crystal & symmetry & system & method & remark & result \\
\hline
MgCdCu4O6 & Pmm2 & - & r²SCAN & - & highest zone-centre vibration of the computed cell 575.0 cm⁻¹; energy of mixing from MgCu2O3 and CdCu2O3 in the Pmmn structure 7.341 meV/atom \\
Al4P3Sb & Pmm2 & - & DFT-LDA & - & highest zone-centre vibration of the computed cell 434.6 cm⁻¹ \\
AgMnInTe3 & P1, #1 & biaxially strained by +3% in the (100) plane, cell otherwise fixed & r²SCAN & - & highest zone-centre vibration of the computed cell 176.5 cm⁻¹; largest spin moment on one atom 4.534 μB; energy relative to the unstrained cell 15.68 meV/atom; mean in-plane stress, positive in tension 2.362 GPa \\
CdAt2 & P42/nmc, #137 & - & rVV10 & - & highest zone-centre vibration of the computed cell 147.2 cm⁻¹ \\
AlInN2 & P-4m2, #115 & - & r2SCAN+D4 & - & highest zone-centre vibration of the computed cell 668.3 cm⁻¹; energy of mixing from AlN and InN in the F-43m structure 61.91 meV/atom \\
Ba4ZnBi5 & C2/m & - & r²SCAN & doubtful: the cell's symmetry or starting geometry may have kept it from a lower structure & highest zone-centre vibration of the computed cell 190.8 cm⁻¹ \\
Ca2ThS4 & Cmmm, #65 & - & r2SCAN+D3(BJ)-ATM & - & highest zone-centre vibration of the computed cell 288.5 cm⁻¹ \\
GaAlSeS & P3m1, #156 & - & DFT-LDA & - & highest zone-centre vibration of the computed cell 440.3 cm⁻¹ \\
Mg4Hg2TeS5 & P1 & - & GGA-PBEsol & - & highest zone-centre vibration of the computed cell 357.6 cm⁻¹; energy of mixing from Mg2HgTe3 and Mg2HgS3 in the Cc structure 25.07 meV/atom \\
AgZnAlTe3 & P1, #1 & - & HSE & - & highest zone-centre vibration of the computed cell 333.4 cm⁻¹ \\
Na2PdSe2 & Cmc21, #36 & - & r²SCAN & - & highest zone-centre vibration of the computed cell 236.7 cm⁻¹ \\
SnSi2Ge & Cm, #8 & - & PET-OMat-S (machine-learned potential) & - & highest zone-centre vibration of the computed cell 444.5 cm⁻¹; energy of mixing from SnSi3 and SnGe3 in the Cm structure 14.23 meV/atom \\
MgZnSiO4 & Cmc21, #36 & - & rigid-ion Morse (force field) & - & highest zone-centre vibration of the computed cell 878.4 cm⁻¹ \\
Mg3CdS4 & P-43m, #215 & - & r²SCAN & - & highest zone-centre vibration of the computed cell 339.9 cm⁻¹; energy of mixing from MgS and CdS in the F-43m structure -0.124 meV/atom \\
KInI2 & R3m & - & HSE & - & highest zone-centre vibration of the computed cell 107.2 cm⁻¹ \\
CuAgSe4O10 & P-1, #2 & - & r2SCAN+D3(BJ) & doubtful: the cells may be in different spin or electronic states, so their differences needn't come from the stated change & highest zone-centre vibration of the computed cell 843.6 cm⁻¹ \\
CaIn2Zn2 & Fmmm, #69 & - & PET-OMAD-S (machine-learned potential) & - & highest zone-centre vibration of the computed cell 238.7 cm⁻¹ \\
CaAuCuSi2 & F222, #22 & - & PET-OMat-S (machine-learned potential) & - & highest zone-centre vibration of the computed cell 434.7 cm⁻¹ \\
YInO3 & Cm, #8 & - & r²SCAN & - & highest zone-centre vibration of the computed cell 633.2 cm⁻¹; energy of mixing from Y2O3 and In2O3 in the C2/m structure 14.25 meV/atom \\
spinel MgGa2O4 & Fd-3m & - & GGA-PBEsol & - & highest zone-centre vibration of the computed cell 678.8 cm⁻¹ \\
In2AlGaSe6 & P1, #1 & - & HSE & - & highest zone-centre vibration of the computed cell 406.6 cm⁻¹; energy of mixing from InAlSe3 and InGaSe3 in the Cc structure 0.349 meV/atom \\
CaSr2InO & P4/mmm, #123 & - & MACE-MPA-0 (machine-learned potential) & - & highest zone-centre vibration of the computed cell 301.2 cm⁻¹ \\
LuScS2O6ClF & Pm, #6 & - & SevenNet-0 (machine-learned potential) & - & highest zone-centre vibration of the computed cell 949.4 cm⁻¹ \\
Al2Ga2P2AsSb & Pmm2, #25 & - & PBEsol+D3(BJ)-ATM+SOC & - & highest zone-centre vibration of the computed cell 426.4 cm⁻¹; energy of mixing from Ga4P2AsSb and Al4P2AsSb in the Pmm2 structure 4.122 meV/atom \\